DFT results

Task: estimate the r²SCAN result for an O atom (bonded to 1 In and 4 Zn; to 1 In and 3 Zn without the defect; 3.47 Å from the defect) at an O vacancy (charge 0; the missing O was bonded to 2 In and 2 Zn; nearest metals In at 1.4 Å, Zn at 2.1 Å, In at 2.7 Å, Zn at 3.2 Å and Zn at 3.3 Å) in amorphous oxide of In and Zn in the atomic ratio 1:3 (remark: not checked against measurements; a learned potential made the glass; includes a lasting rearrangement of the glass; with the core hole its sign may differ).
Answer: O 1s BE shift (initial state only) vs. mean O BE of the defect-free film 0.13 eV and change in the atom's initial-state O 1s binding energy on introducing the defect -0.17 eV

Task: estimate the DFT-LDA result for perovskite SrZrO<sub>3</sub> with 2 Sr replaced by Ba in a supercell of 8 formula units (single SQS realization in space group P21/m, no external stress, a ≤ b ≤ c in the pseudocubic frame) (remark: not checked against measurements).
Answer: lattice parameter a 4.070 angstrom, cell length b 4.077 angstrom, c lattice parameter 4.092 angstrom, V/Z 67.91 Å3, average M–X–M angle between connected octahedra 157.5 ° and maximum deviation from 90° of the angles between lattice vectors 0.2 °

Task: estimate the transition-state theory on PBEsol with r²SCAN+rVV10's prefactor result for a single Cu atom adsorbed on Ag(111) (remark: the same calculation in r2SCAN+rVV10 missed its lab check on barriers).
Answer: jump rate per path along the easiest diffusion direction at 25 °C 6.7e+10 s⁻¹

Task: estimate the ωB97M-V//ωB97X-D3(BJ) result for the gas-phase dissociation Os(OH)2⁻ → Os(OH)⁻ + OH (remark: not checked against measurements; includes a large, rough spin-orbit shift).
Answer: ΔE of dissociation at 0 K 4.73 eV

Task: estimate the r²SCAN result for the point defect Zr<sub>Si</sub> in diamond cubic Si [Fd-3m] (lowest-energy configuration for each charge state).
Answer: relaxation volume in charge state 0 6.6 Å3, strain derivative of the formation energy in charge state 0 under tensile biaxial strain in the (001) plane -51 meV/%, lowest slope of formation energy vs. tensile strain among defect orientations, uniaxial stress along [110], charge 0 -85 meV/% and highest slope of formation energy vs. tensile strain among defect orientations, uniaxial stress along [110], charge 0 37 meV/%

Task: estimate the optB88-vdW//r²SCAN+rVV10 result for H2 adsorbed on a full inhibitor layer of bis(dimethylamino)dimethylsilane (bound by SiMe2(NMe2)2 + H* → SiC4H12N* + C2H7N; 1.4 per nm²) on Cu<sub>2</sub>O(100) with 5.6 bridging OH/nm² (model of native copper oxide) (simulation cell cross-section 1.43 nm²) (remark: r2SCAN+rVV10 missed its lab check on layers' densities and losses).
Answer: E<sub>ads</sub> of the molecule (negative = bound) -0.04 eV

Task: estimate the transition-state theory on CCSD(T)//PBE0-D3(BJ) with Lindemann falloff result for the gas-phase reaction Al(CH3CH(CH3)O)(N(CH3)2)2 → Al(CH3CH(CH2)O)(N(CH3)2) + HN(CH3)2 (remark: the same calculation in ωB97M-V missed its lab check on main-group rates; the saddle lies below the separated products).
Answer: log10 k (s⁻¹) at 300 °C in 100 Pa N<sub>2</sub> -3.0

Task: estimate the r²SCAN result for the point defect F<sub>i</sub> in zincblende SiGe (an ordered alloy, charge -1, C3v symmetry, atom: the defect's F, with 1 Si as neighbours) (remark: the cell may be too small; may depend on the cell's size and k-points).
Answer: Einstein frequency along the stiffest axis (all other atoms fixed) 304 cm⁻¹, Einstein-oscillator wavenumber ν̃_E for one atom vibrating along its second-stiffest axis in an otherwise rigid lattice 246 cm⁻¹ and Einstein wavenumber along the softest principal axis (all other atoms fixed) 245 cm⁻¹

Task: estimate the DFT-LDA result for polar orthorhombic ZrO<sub>2</sub> (space group 29) with cation-site Mg at 3.12% and compensating O vacancies on 1.56% of the O sublattice (film orientation (001), biaxial strain -2%, one Zr<sub>31</sub>MgO<sub>63</sub> SQS, switching path: uniform, polar ↔ spacer layer swap) (remark: the same calculation in r2SCAN+rVV10 missed its lab check; real films switch at far lower fields).
Answer: ideal coercive field from the steepest point of the switching energy profile, forward 11.5 MV/cm and intrinsic coercive field from max. dE/dP along the path, backward switching 9.0 MV/cm

Task: estimate the PBE0-D3(BJ)//ωB97X-D3(BJ) result for the gas-phase dissociative ionization e⁻ + GaH3(AsH3) → GaH3 + AsH3⁺ + 2 e⁻ (remark: not checked against measurements).
Answer: minimum energy thermochemically required for the reaction at 0 K 10.13 eV

Task: estimate the DD-PBE0 on HSE06 geometries result for the (Ge<sub>Si</sub>–V<sub>C</sub>) defect complex in 4H-SiC (4H polytype, charge +1, spin 1/2, on the hexagonal site of Si and the quasi-cubic site of C, about Cs symmetry, nucleus: Si with 4 C at 1.87 to 1.88 Å, 3.07 Å from the atom with the most spin).
Answer: Voronoi spin population of the atom 0.007 electrons

Q: What does CCSD(T)//ωB97X-D3(BJ) give for gas-phase abstraction from RuCl2(CO)3 by SiH3 to form RuCl(CO)3 and SiH3Cl (remark: the same calculation in ωB97M-V missed its lab check on transition metals' reaction enthalpies)?
A: The heat of reaction ΔH at 298 K is -158.6 kJ mol⁻¹.

Task: estimate the PBEsol (partly with r²SCAN force constants) + T-matrix and Boltzmann transport result for the point defect O<sub>C</sub> in cubic diamond (C) (charge state +1, 1 unpaired electron, free-carrier scattering neglected, defect concentration 1 × 10²⁰ cm⁻³) (remark: the same calculation in r2SCAN missed its lab check on dopants that give free carriers; leaves out scattering by the defect's spin or reorientation; from a small supercell, whose images affect the defect strongly).
Answer: phonon thermal conductivity at 300 K with mean free paths limited to 20 nm by boundary scattering 64.9 W/(m K), phonon thermal conductivity at 300 K with mean free paths limited to 100 nm by boundary scattering 178 W/(m K) and phonon thermal conductivity at 300 K with mean free paths limited to 1000 nm by boundary scattering 398 W/(m K)

Task: estimate the LAK on r²SCAN geometries result for an O atom (neighbours Ga at 1.85 Å (which has 4 O), Ga at 1.88 Å (3 O), Zn at 1.98 Å (4 O); 2.8 Å from the defect) at an O vacancy (charge +1; the missing O was bonded to 3 Ga; nearest metals Ga at 1.6 Å, Ga at 1.9 Å, Ga at 2.1 Å, Zn at 3.2 Å and Ga at 3.2 Å) in amorphous oxide of Ga and Zn in the atomic ratio 2:1 (remark: not checked against measurements; a learned potential made the glass; this form is never the stable one in HSE06).
Answer: isotropic component of the ¹⁷O hyperfine tensor -63.0 MHz, principal value of A(¹⁷O) with the smallest magnitude -49.2 MHz, intermediate-magnitude ¹⁷O A-tensor principal component -49.5 MHz and ¹⁷O hyperfine coupling A<sub>zz</sub> (largest-magnitude principal value) -90.3 MHz

Task: estimate the r²SCAN+rVV10//rev-vdW-DF2 result for the reaction Ru(MeCp)2(g) + 17/2 CH3OH(g) → Ru(s) + 17/2 CO(g) + 12 CH4(g) (remark: this method missed its lab check, putting depositions too far uphill).
Answer: reaction energy (electronic) 0.79 eV, free energy change of the reaction at 200 °C, 1 bar of each gas -7.75 eV, free energy change of the reaction at 300 °C, 1 bar of each gas -9.27 eV and free energy change of the reaction at 400 °C, 1 bar of each gas -10.78 eV

Q: What does DFT-LDA give for P42/nmc-phase Hf<sub>0.5</sub>Zr<sub>0.5</sub>O<sub>2</sub> whose cation sites are 6.25% Al and whose O sites are 1.56% vacant, the vacancies compensating the dopant (coherent with the (001) plane of the polar phase at -1% biaxial strain, in its own most stable orientation, one SQS supercell (Hf<sub>15</sub>Zr<sub>15</sub>Al<sub>2</sub>O<sub>63</sub>)) (remark: not checked against measurements)?
A: The shortest lattice parameter of the pseudocubic cell is 4.928 angstrom, the intermediate pseudocubic lattice parameter is 5.022 angstrom and the longest pseudocubic axis is 5.127 angstrom.

Task: estimate the scalar-relativistic CCSD(T) result for an isolated pair of neutral Nb and Sn atoms (lowest electronic state found, relative to the separate atoms) (remark: not checked against measurements).
Answer: interaction potential at an internuclear distance of 1.1 Å 156.9 eV, interaction potential at an internuclear distance of 1.2 Å 105.4 eV, interaction potential at an internuclear distance of 1.3 Å 71.01 eV, interaction potential at an internuclear distance of 1.4 Å 47.24 eV, interaction potential at an internuclear distance of 1.5 Å 31.13 eV and interaction potential at an internuclear distance of 1.6 Å 20.30 eV

Q: What does GGA-PBEsol give for perovskite SrTiO<sub>3</sub> with 1 Sr replaced by Ba in a supercell of 4 formula units ((001) film clamped to the lattice of LaNiO3, space group Cmm2, pseudocubic axes a ≤ b) (remark: the same calculation in r2SCAN+rVV10 missed its lab check; for one orientation of the dopants; the cell is polar, so this may be a frozen ferroelectric's response; r2SCAN+rVV10 missed a lab check of how strain shifts anatase's soft mode; omits the quantum motion that keeps real SrTiO3 non-polar)?
A: The soft TO mode frequency for E ∥ a is 167 cm⁻¹, the b-axis soft-mode frequency is 76 cm⁻¹, the soft TO mode frequency for E ∥ c is 88 cm⁻¹, the ratio of the soft-mode dielectric strength to the ionic permittivity along a is 0.10, the soft-mode fraction of the ionic dielectric constant along b is 0.30 and the soft-mode fraction of the ionic dielectric tensor component ε<sub>ion</sub>,cc is 0.37.

Q: What does RPBE//r²SCAN+rVV10 give for initially bare bixbyite Y2O3(111), after adsorbing 4.6 HF per nm² (1.94 nm² cell) (remark: a rebuilt layer, which a real surface needn't reach)?
A: The vacuum-level shift ΔE<sub>vac</sub> from the unmodified surface, with the slab-interior potential as reference is -1.25 eV.

Q: What does scalar-relativistic ωB97M-V give for an isolated neutral Tc–Pd atom pair (energies in the center-of-mass system, classical scattering by the repulsive branch of the lowest state identified) (remark: not checked against measurements)?
A: The momentum transfer cross-section σ<sub>mt</sub> at a collision energy of 100 eV is 4.59 Å², the momentum transfer cross-section σ<sub>mt</sub> at a collision energy of 300 eV is 3.05 Å², the momentum transfer cross-section σ<sub>mt</sub> at a collision energy of 1000 eV is 1.80 Å² and the momentum transfer cross-section σ<sub>mt</sub> at a collision energy of 3000 eV is 0.981 Å².

Task: estimate the optB88-vdW//rev-vdW-DF2 result for the reaction Ni(C<sub>2</sub>H<sub>5</sub>)Cl* + H* → NiCl* + C<sub>2</sub>H<sub>6</sub>* on the Al/Ni-terminated NiAl(110) surface (remark: the same calculation in rev-vdW-DF2 missed its lab check; the saddle is only one stage's, and another may be higher; DFT didn't follow the whole path).
Answer: barrier height from the separately adsorbed reactants 0.35 eV

Task: estimate the transition-state theory on optB88-vdW//r²SCAN+rVV10 result for Mo(CO)6 adsorbed on a full inhibitor layer of pivalic acid (bound by tBuCOOH + OH* → C5H9O2* + H2O; 3.6 per nm²), less one molecule per cell, on a-Al<sub>2</sub>O<sub>3</sub> (7.2 OH/nm²) (cell footprint 1.11 nm², gas pressure set to 10 Pa) (remark: not checked against measurements; one patch of a glass that a learned potential made; the slab has a lower form; with estimated vibrations).
Answer: log10(equilibrium coverage) of the molecularly adsorbed species at 250 °C, as a fraction of sites and with reactions neglected -6.6

Q: What does r²SCAN give for an O atom (bonded to 3 In at 2.06 to 2.12 Å) in amorphous oxide of In and Ga in the atomic ratio 1:1 (quenched structure 1, no defects) (remark: such values missed their lab check; a learned potential made the glass)?
A: The C_Q (e²qQ/h) of ¹⁷O is 4.57 MHz and the quadrupolar asymmetry parameter η<sub>Q</sub> is 0.69.

Task: estimate the ωB97M-V//PBE0-D3(BJ) result for the gas-phase reaction Hf(SiH3)Cl3 → HfCl3 + SiH3 (remark: not checked against measurements).
Answer: reaction enthalpy for bond cleavage at 298 K 256.6 kJ mol⁻¹, ΔG<sub>rxn</sub> at 298 K and 1 bar 211 kJ mol⁻¹, ΔG<sub>rxn</sub> at 500 K and 1 bar 178 kJ mol⁻¹ and ΔG<sub>rxn</sub> at 700 K and 1 bar 147 kJ mol⁻¹

Q: What does PBE0-D3(BJ)/SMD//B3LYP-D4 give for the aqueous reaction H2O2 + Ga(OH)2(NH2)(H2O) → Ga(OH)2(ONH2)(H2O) + H2O (undissociated molecules at 1 mol/L in pure water, no explicit solvent) (remark: checked against only a few measurements)?
A: The Gibbs free energy of reaction at 25 °C is -77.9 kJ mol⁻¹.

Q: What does HSE give for an O dangling bond (backed by one Si) near the interface of SiO2 on Si0.75Ge0.25(001) strained to Si (5.3 Å into the amorphous SiO2 from interface 1, total charge 0, reaction: O-H → bare O + H on a nearby anion) (remark: one path at one site in one model; not checked against measurements)?
A: The ΔE‡ (forward) is 2.92 eV, the reverse reaction barrier is 0.44 eV and the E<sub>FS</sub> − E<sub>IS</sub> is 2.48 eV.

Task: estimate the GGA-PBEsol result for monoclinic (P21/c) HfO2 with La on 6.25% of the cation sites and compensating vacancies on 1.56% of the O sites (clamped to the polar phase's (001) plane at -3% biaxial strain, in its own lowest orientation, one quasi-random Hf30La2O63 cell) (remark: not checked against measurements).
Answer: tr(ε^S)/3 (static, relative) 18.0, clamped static out-of-plane κ for the long axis along the film normal and the 2-fold axis in the film plane 16.0, ⟨ε<sub>∞</sub>⟩ 5.02, ε<sub>min</sub>^S (static, smallest principal value) 15.6, intermediate principal component of the static permittivity tensor (clamped) 18.7 and largest principal low-frequency dielectric constant, clamped (fixed strain) 19.7

Task: estimate the r²SCAN result for N4 Si3 [P6<sub>3</sub>/m] (β-Si<sub>3</sub>N<sub>4</sub> type, pure shear stress on the (0001) plane in the [-12-10] direction).
Answer: separation of the silicon–nitrogen neighbours most extended by the load when sheared to 0% strain 1.729 angstrom, separation of the silicon–nitrogen neighbours most extended by the load when sheared to 1.4% strain 1.729 angstrom, separation of the silicon–nitrogen neighbours most extended by the load when sheared to 3.5% strain 1.729 angstrom, separation of the silicon–nitrogen neighbours most extended by the load when sheared to 7% strain 1.731 angstrom, separation of the silicon–nitrogen neighbours most extended by the load when sheared to 10.5% strain 1.734 angstrom and separation of the silicon–nitrogen neighbours most extended by the load when sheared to 14% strain 1.739 angstrom

Task: estimate the HSE result for chlorine incorporated in place of oxygen in an amorphous oxide of In, Ga and Zn in the atomic ratio 1:1:2 (O site originally coordinated by two Zn (1.94, 2.00 Å), In (2.12 Å) and Ga (2.14 Å), E<sub>F</sub> at the CBM, referenced to ½Cl<sub>2</sub> and ½O<sub>2</sub>) (remark: a learned potential made the glass; not checked against measurements; one site in one model; includes a lasting rearrangement of the glass).
Answer: E<sub>f</sub> (q = -1) 3.30 eV

Q: What does PBEsol on rescaled r²SCAN geometries give for a freestanding 1.47-nm-diameter nanowire oriented along the [100] direction of Al1 Ir1 [Pm-3m] (38-atom Al<sub>19</sub>Ir<sub>19</sub> repeat unit) (remark: not checked against measurements)?
A: The per-atom excess energy E<sub>exc</sub> vs. bulk (0 K) is 0.605 eV/atom and the excess energy normalized by the nominal surface area at 0 K is 2.67 J/m^2.

Task: estimate the CCSD(T)//PBE0-D3(BJ) result for the gas-phase reaction GaBr3(CO) → GaBr3 + CO.
Answer: reaction enthalpy for bond cleavage at 298 K 23.1 kJ mol⁻¹

Q: What does HSE06 ΔSCF on r²SCAN+rVV10 geometries give for a C atom (in CH3; bonded to 3 H, and to Ga of the surface) of reacted SiMe3(NMe2) (split into C4H12NSi (on Ga and N) and CH3 (on Ga)) on clean GaN(10-10) slab (adsorbed at a surface density of 1.01 × 10¹⁴ per cm²) (remark: not checked against measurements; other products may be lower)?
A: The XPS chemical shift of C 1s with respect to C bonded to 3 H and one Si in gaseous (dimethylamino)trimethylsilane is -1.08 eV.